Computed values

[HISS] LiSnBr3 [P21/m], (010) surface, 4.3 Å film: electron affinity χ = 2.65 eV
[HSE06@PBE] (100) Ga5NP4 surface [Imm2], thickness t = 5.6 Å: calculated electronic band gap = 1.39 eV
[PET-OMat-S (machine-learned potential)] KTlCu2Cl4 [I222]: bulk modulus B = 11 GPa
[AM05] TiW2Mn [P4/nmm]: average DOS within approximately ±0.4 eV of the Fermi level = 0.611 states/eV per atom
[r2SCAN-L] coesite (SiO2), oxygen-site hydrogen (site 2 of 5), 1 in every 16 substituted: total magnetic moment per cell = 1 μ_B, maximum local spin moment = 0.236 μ_B
[DFT (LDA)] Ta2RuNiSi2 [R3m], neutral Si vacancy (4-fold site), 24-atom cell: calculated energy separation between the highest filled and lowest empty states = 0.000 eV
[HISS] (100) Mn2Fe5Al surface [I4/mmm], thickness t = 3.9 Å (remark: doubtful: it includes the strain energy of another functional's geometry): surface energy = 1.05 J m⁻²
[hybrid DFT (HSE06)] La2Rh3Ge [R-3m], As substituting for Ge, 1 in 4: substitution energy = -0.24 eV
[DFT-PBEsol] Ba2Ir3O8 [C2/m], oxygen-site chlorine (site 2 of 3), 1 in every 16 substituted: substitution energy = 1.28 eV
[hybrid DFT (HSE06)] ScAgSe2 [P-3m1], silver-site mercury, 1 in every 9 substituted: calculated width of the largest electronic gap close to EF = 0.473 eV, calculated energy separation between the highest filled and lowest empty states = 0.000 eV
[r2SCAN+rVV10] (11-20) MnNiF6 surface [R-3], thickness t = 9.9 Å: electron affinity χ = 8.17 eV
[DFT-PBEsol] (001) Cu2In surface [Cmcm], thickness t = 8.5 Å: average DOS within approximately ±0.2 eV of the Fermi level = 0.386 states/eV per atom
[DFT-PBEsol] La4CuZn [P4/mmm]: average DOS within approximately ±0.4 eV of the Fermi level = 1.165 states/eV per atom
[vdW-DF-C09] AuZn5 [P-62m], (10-10) surface, 4.1 Å film (remark: doubtful: it includes the strain energy of another functional's geometry): surface energy = 1.78 J m⁻²
[DFT (r2SCAN)] breyite (CaSiO3), calcium-site hafnium (site 2 of 3), 1 in every 6 substituted: total magnetic moment per cell = 1.999 μ_B
[DFT (r2SCAN)] D022 VAl3, vanadium-site scandium, 1 in every 9 substituted: substitution energy = 0.39 eV